DFT results

crystal  symmetry  theory  remark  formation enthalpy [eV atom⁻¹]
Sc4Ga3N7  R3m  DFT (PBEsol)  -  -1.23
Mg$_{3}$HgS$_{4}$  Cmmm, orthorhombic  DFT (PBEsol)  -  -1.08
VTiCN  P4/nmm, tetragonal  MACE-MPA-0 (machine-learned potential)  -  -1.10
Rh$_{2}$Co$_{4}$AlGa$_{5}$  I4/mmm, tetragonal  SevenNet-l3i5 (machine-learned potential)  -  -0.48
Nb$_{3}$CN$_{2}$  Amm2, orthorhombic  DFT (PBEsol)  -  -0.97
SnGe$_{3}$Pb$_{6}$  I-4m2, tetragonal  optB86b-vdW  doubtful: it includes the strain energy of another functional's geometry  0.30
K$_{4}$BeBi$_{2}$  R-3m, rhombohedral  r2SCAN+SOC  -  -0.39
KCuSe  Cmcm, orthorhombic  HSE06 hybrid DFT  -  -0.83
Zr$_{2}$N  Pnnm, orthorhombic  MS-PBEl  -  -1.23
HfZrGe$_{2}$  R-3m, rhombohedral  TPSS  -  -0.71
CsVCl6  R-3  r2SCAN meta-GGA  -  -1.51
Ir$_{2}$Si  P-62m, hexagonal  r2SCAN meta-GGA  -  -0.35
Ag$_{2}$SnSSe$_{2}$  Cmc2$_{1}$, orthorhombic  AM05  -  -0.16
Hf$_{2}$Al  P-62m, hexagonal  DFT (PBEsol)  -  -0.20
AuPd$_{2}$In  P4/mmm, tetragonal  PET-MAD-S 1.6 (machine-learned potential)  -  -0.46
Zr2Ir  I4/mcm  GAM  -  -0.44
MgNbRh2  P4/mmm  optB86b-vdW  doubtful: it includes the strain energy of another functional's geometry  -0.46
Li2CuPS4  I-4  WC  -  -0.76
Ti$_{2}$PtCuAl$_{4}$  Amm2, orthorhombic  HSE06 hybrid DFT  doubtful: it includes the strain energy of another functional's geometry  -0.57
IrAsO$_{4}$  I4$_{1}$md, tetragonal  r2SCAN meta-GGA  -  -1.00
ZnFe$_{7}$N$_{2}$  I4/mmm, tetragonal  DFT (PBEsol)  -  -0.01
InGa$_{3}$Al$_{2}$Sb$_{6}$  C222, orthorhombic  r2SCAN meta-GGA  -  -0.24
KLiCu2Br4  I222  SCAN  -  -1.18
Na$_{2}$AgInSe$_{2}$  P-6m2, hexagonal  MS2  doubtful: it includes the strain energy of another functional's geometry  -0.43
PdAl$_{4}$Si  R-3m, rhombohedral  revTPSS  doubtful: it includes the strain energy of another functional's geometry  -0.24
Fe6Co3SiGe2  C2/m  r2SCAN+rVV10  -  -0.11
CsLaS$_{2}$  P6$_{3}$/mmc, hexagonal  rMS-RPBEl  doubtful: it includes the strain energy of another functional's geometry  -1.86
MoCrN  P4/nmm  RPA@r2SCAN  -  -0.27
Sr2IrCu  R3m  DFT (PBEsol)  -  -0.13
Hg2ZnSeTe2  Cm  DFT (PBEsol)  -  -0.26
InSeF  P63mc  DFT (PBEsol)  -  -1.29
AuTaF6  P42/mcm  DFT (PBEsol)  -  -2.43